{"compound": "cubic O4 Pb1 Zn2", "space_group": "Fd-3m", "method": "PBEsol", "formation energy [eV per atom]": -1.16}